We ran HISS on a Ga-site vacancy close to the interface of SiO2 on the polar GaN faces (GaN side of interface 1, the Ga-face (0001) of GaN facing SiO2, 5.9 Å in, 4 N neighbours) (remark: one site in one model; not converged with the cell's size; an unsure charge correction; the same calculation in HSE06 missed its lab check) and found that its spacing of the (q/q−1) and (q+1/q) charge transition levels, U_eff = ε(q/q−1) − ε(q+1/q), at q = -1 is 0.50 eV and its spacing of the (q/q−1) and (q+1/q) charge transition levels, U_eff = ε(q/q−1) − ε(q+1/q), at q = -2 is 0.44 eV.

When the complex formed by Si-site Al and O-site N (Al_Si–N_O) in zircon-type HfSiO4 (charge +3, spin 1/2, about C1 symmetry, nucleus: O with 1 Si at 1.63 Å and 2 Hf at 2.14 to 2.22 Å, 3.14 Å from the atom with the most spin) is calculated with DD-PBE0 on HSE06 geometries, the Fermi contact hyperfine coupling a_iso of ¹⁷O is -1.35 MHz, the electron–nuclear dipolar coupling constant T for ¹⁷O (A∥ = A_iso + 2T) is -0.99 MHz, the ¹⁷O nuclear quadrupole coupling e²Qq/h is -2.44 MHz and the integrated spin magnetization in the atom's Voronoi volume is 0.005 electrons.

We ran DFT (r2SCAN) on a Ga atom (neighbours O at 1.89, 1.90, 1.92, 1.93 and 1.94 Å; nearest metal Ga at 3.03 Å; 2.58 Å from the defect) at interstitial H (charge +1; as a hydroxyl; nearest metals Ga at 2.3 Å, Ga at 2.6 Å, In at 2.7 Å, Ga at 2.8 Å and In at 3.0 Å) in amorphous In-Ga-Zn oxide (In:Ga:Zn = 1:2:1) (remark: not checked against measurements; a learned potential made the glass; without the cell's charged background, about 0.2 eV higher per unit of positive charge; with the core hole its sign may differ) and found that its initial-state gallium 1s core-electron binding energy minus its mean value in the film without defects is 0.01 eV and its Ga 1s binding energy shift in the initial-state approximation, relative to the same atom without the defect is 0.51 eV.

When a C atom (bonded to 2 H, N and C; one of 3 alike) of intact adsorbed NEt3 on hydroxylated monoclinic ZrO2(-111), with 4.5 bridging OH per nm² (coverage 0.75 per nm²) is calculated with r2SCAN ΔSCF on r2SCAN+rVV10 geometries (remark: not checked against measurements), the core-level C 1s binding-energy shift (relative to C bonded to 2 H, N and C in gaseous NEt3) is -0.66 eV, the initial-state part of the C 1s shift (relative to C bonded to 2 H, N and C in gaseous NEt3) is 0.49 eV and the final-state (screening) part of the C 1s shift (relative to C bonded to 2 H, N and C in gaseous NEt3) is -1.15 eV.

When B-site Si (Si_B) in c-BN (charge 0, spin 1/2, about C3v symmetry, nucleus: B with 4 N at 1.54 to 1.57 Å, 2.61 Å from the atom with the most spin, mean of 6 alike) is calculated with PBEsol on HSE06 geometries (remark: this charge is never the stable one; the cell is far too small for this state), the isotropic ¹¹B hyperfine coupling constant is -0.21 MHz, the ¹¹B anisotropic hyperfine constant b (A∥ = a + 2b) is 0.56 MHz, the C_Q(¹¹B) is 0.49 MHz and the integrated spin magnetization in the atom's Voronoi volume is 0.010 electrons.

When AlClI2* → AlClI* + I* on the Al-terminated NiAl(100) surface is calculated with RPBE//rev-vdW-DF2 (remark: no saddle, as the path falls straight to the products; the top lies below the separated reactants or products), the forward barrier on the proposed reaction coordinate, measured from the adsorbed reactant is -0.01 eV and the maximum energy along the proposed reaction path, relative to the gas-phase reactant is -2.06 eV.

We ran DD-r2SCAN on an interstitial Ta atom (Ta_i) in monoclinic HfO2 (P21/c) (ground-state configuration in each charge state) (remark: the supercell may bias an open shell's anisotropy; not checked against measurements) and found that its lowest principal elastic dipole moment at charge 0 (positive sign: defect expands the lattice) is 5.6 eV, its intermediate principal elastic dipole component, charge 0 (sign convention: positive = expansive) is 17.7 eV and its largest eigenvalue of the defect force-dipole tensor at charge 0 (positive when the defect expands the lattice) is 28.3 eV.

When an O atom (bonded to 1 In and 2 Ga at 1.82 to 2.10 Å) in indium gallium oxide (amorphous, 1 In per 2 Ga) (non-defective cell, melt-quench realization 5) is calculated with LAK on r2SCAN geometries (remark: such values missed their lab check; a learned potential made the glass), the ¹⁷O quadrupole coupling constant (C_Q) is 5.77 MHz.

When Al-site Tc (Tc_Al) in w-AlN (charge +1, spin 1/2, about Cs symmetry, nucleus: N with 3 Al at 1.90 to 1.92 Å and 1 Tc at 1.96 Å, 1.96 Å from the atom with the most spin, mean of 2 alike) is calculated with r2SCAN on HSE06 geometries, the C_Q(¹⁴N) is -1.34 MHz and the integrated spin magnetization in the atom's Voronoi volume is 0.024 electrons.

When the reaction O-H* + WF6 → O-WF5* + HF (first ligand exchange) on (0001) face of β-Si3N4 bearing 6.0 OH and 6.0 NH per 100 Å² (1.50 nm² supercell) is calculated with transition-state theory on HSE06-D3(BJ)//r2SCAN+rVV10 with a ωB97M-V cluster correction (remark: r2SCAN+rVV10 missed its lab check on barriers; a lower path may exist), the log10(r/s⁻¹) per free site from the gas at 1 Torr and 100 °C is -7.3, the log10(r/s⁻¹) per free site from the gas at 1 Torr and 200 °C is -5.6, the log10(r/s⁻¹) per free site from the gas at 1 Torr and 300 °C is -4.5 and the log10(r/s⁻¹) per free site from the gas at 1 Torr and 400 °C is -3.7.

When a near-interface Si dangling bond backed by three Si, HfO2 on Si(001) (0.7 Å into the Si from interface 2, the lower (001) face of Si against HfO2, total charge 0, reaction: Si-H + NH3 → Si-NH2 + H2) is calculated with DFT (r2SCAN) (remark: one path at one site in one model; an end point may not be fully relaxed; more than one step, with one saddle converged; not checked against measurements), the barrier for the forward reaction is 1.14 eV.

When OH on clean TiC(100) (non-dissociative adsorption, θ = 0.82 nm⁻²) is calculated with r2SCAN+rVV10 (remark: at best metastable, as a reacted form is lower in r2SCAN+rVV10), the surface preparation energy (distortion to the adsorption geometry) is 0.76 eV, the deformation energy of the adsorbate is 0.01 eV, the interaction energy of adsorbate and substrate frozen in their adsorbed geometries is -3.47 eV, the dispersion component of the adsorption energy from the nonlocal correlation functional is -0.08 eV, the ΔE_ZPE on adsorption is 0.10 eV and the highest harmonic wavenumber of the adsorbate is 3872 cm⁻¹.